Calculated properties

ordered Ga0.5Al0.5BSb2 [Pmm2] by DFT (PBEsol) → lowest optical phonon at the zone centre (negative if imaginary) 61.15 cm⁻¹
MnCo [Pm-3m], +2.4% biaxial strain in the (110) plane by MEAM (force field) → lowest optical phonon at the zone centre (negative if imaginary) 197.0 cm⁻¹
CuAu-ordered GaAlAs2 [P-4m2] by r2SCAN meta-GGA → lowest optical phonon at the zone centre (negative if imaginary) 89.77 cm⁻¹, mean lattice thermal conductivity at 300 K 44.16 W/(m K), lattice thermal conductivity across the c axis at 300 K 45.87 W/(m K), lattice thermal conductivity along the c axis at 300 K 40.75 W/(m K), mean lattice thermal conductivity at 300 K with a single isotope of each element 45.03 W/(m K) [measured: Al0.5Ga0.5As (alloy, F-43m): thermal conductivity 11 W/(m K) (alloy)]
ordered TiSi0.75Ge0.25Te [I-42m] by DFT (PBEsol) → lowest optical phonon at the zone centre (negative if imaginary) 93.25 cm⁻¹
BaMgAg2Al2 [P-3m1] by HSE06 hybrid DFT → lowest optical phonon at the zone centre (negative if imaginary) 67.76 cm⁻¹
CuSc4AlTe8 [P-42m] by HSEsol → lowest optical phonon at the zone centre (negative if imaginary) 12.62 cm⁻¹
ordered Mg0.4Hg0.2Zn0.4Se [I-4m2], at a pressure of 2 GPa by DFT (PBEsol) → lowest optical phonon at the zone centre (negative if imaginary) 24.69 cm⁻¹
VPt2Ni2 [C2/m] by PET-OMat-S (machine-learned potential) → lowest optical phonon at the zone centre (negative if imaginary) 125.9 cm⁻¹
TaO [R-3m] by DFT (PBEsol) → lowest optical phonon at the zone centre (negative if imaginary) 165.0 cm⁻¹
ordered LaRuGe0.5Si0.5 [P4mm], at a pressure of 8 GPa by PET-OMAD-S (machine-learned potential) → lowest optical phonon at the zone centre (negative if imaginary) 88.97 cm⁻¹
Ti5Ir [Cmmm] by SevenNet-l3i5 (machine-learned potential) → lowest optical phonon at the zone centre (negative if imaginary) 54.00 cm⁻¹
Cr6N [P-31m], fixed Cr6O cell by HSE06 hybrid DFT → lowest optical phonon at the zone centre (negative if imaginary) 52.70 cm⁻¹
ordered Cd0.5Mg0.5S0.75Se0.25 [Pmm2] by r2SCAN meta-GGA → lowest optical phonon at the zone centre (negative if imaginary) 46.35 cm⁻¹, mean electronic relative permittivity 4.692, long-wavelength refractive index (mean over directions) 2.166
TaW7 [P4/mmm] by DFT (PBEsol) → lowest optical phonon at the zone centre (negative if imaginary) 130.1 cm⁻¹, resistivity from phonons at 300 K (in the basal plane) 5.048 μΩ cm, resistivity from phonons at 300 K (along c) 5.217 μΩ cm, electron-phonon coupling constant λ 0.189, electrons' mean free path at 300 K 24.14 nm
Cd2OSe [I-42d] by r2SCAN meta-GGA → lowest optical phonon at the zone centre (negative if imaginary) 46.70 cm⁻¹
MgPd3Au2 [P-3m1] by r2SCAN meta-GGA → lowest optical phonon at the zone centre (negative if imaginary) 69.65 cm⁻¹
Zr3SiSe [Cmcm], (001) plane strained biaxially by +2.4% by HSE06 hybrid DFT → lowest optical phonon at the zone centre (negative if imaginary) 76.02 cm⁻¹
LiTiTe2 [P-3m1], fixed LiScTe2 cell by r2SCAN meta-GGA → lowest optical phonon at the zone centre (negative if imaginary) 80.71 cm⁻¹
Ni2P [Fm-3m] by DFT-LDA → lowest optical phonon at the zone centre (negative if imaginary) 246.2 cm⁻¹
PbCdTe2 [Pmc2_1] by PET-OMat-S (machine-learned potential) → lowest optical phonon at the zone centre (negative if imaginary) 15.38 cm⁻¹
ScIn3GaN5 [R3m], -2.25% biaxial strain in the (0001) plane by DFT (PBEsol) → lowest optical phonon at the zone centre (negative if imaginary) 46.44 cm⁻¹
YAt3 [Cmcm] by rVV10 → lowest optical phonon at the zone centre (negative if imaginary) 19.99 cm⁻¹
Nb5W [Cmmm] by DFT (PBEsol) → lowest optical phonon at the zone centre (negative if imaginary) 113.8 cm⁻¹
InSnCu4 [F-43m] by r2SCAN meta-GGA → lowest optical phonon at the zone centre (negative if imaginary) 60.43 cm⁻¹